r2SCAN run on Hf3GeO (space group Cmcm), +2.4% uniaxial strain along [100], other dimensions held finished: average nearest-neighbor distance = 2.374 angstrom, minimum first-shell distance around Ge = 2.718 angstrom, longest Ge–X distance (X = first-shell neighbor) = 2.816 angstrom
PBEsol run on cubic CaMgPt₄ (space group F4̄3m, cubic), lattice fixed to that of CaMgNi₄ finished: average nearest-neighbor distance = 2.579 angstrom, mean distance d_avg of the 6 nearest atoms from the Pt site = 2.442 angstrom
r2SCAN run on monoclinic Pb₂ZnSnTe₄ (space group P2/m, monoclinic), lattice fixed to that of Pb₂CdSnTe₄ finished: average nearest-neighbor distance = 3.109 angstrom, mean distance d_avg of the 6 nearest atoms from the Zn site = 3.033 angstrom
r2SCAN run on TaW2Ga (space group Ama2), on the lattice of TaW2Sn finished: average nearest-neighbor distance = 2.656 angstrom, mean distance d_avg of the 12 nearest atoms from the Ga site = 2.889 angstrom
HSE06 run on rhombohedral InGa₃Al₃As₇ (space group R3m, rhombohedral), -2.25% equibiaxial strain in (0001), other strain components zero finished: average nearest-neighbor distance = 2.439 angstrom, minimum first-shell distance around In = 2.533 angstrom, longest In–X distance (X = first-shell neighbor) = 2.606 angstrom
HSE06 run on monoclinic ScAgV₂O₇ (space group C2, monoclinic), uniaxial strain ∥ [100]: -2.4%, transverse dimensions constant finished: average nearest-neighbor distance = 1.781 angstrom, minimum first-shell distance around Ag = 2.324 angstrom, longest Ag–X distance (X = first-shell neighbor) = 2.374 angstrom
r2SCAN run on monoclinic Hf₂W₂C₃ (space group C2/m, monoclinic), lattice fixed to that of Hf₂Ta₂C₃ finished: average nearest-neighbor distance = 2.184 angstrom, mean distance d_avg of the 4 nearest atoms from the W site = 2.165 angstrom
PBEsol run on orthorhombic CaCoRh₄P₂ (space group Immm, orthorhombic), lattice fixed to that of SrCoRh₄P₂ finished: average nearest-neighbor distance = 2.352 angstrom, mean distance d_avg of the 24 nearest atoms from the Ca site = 3.405 angstrom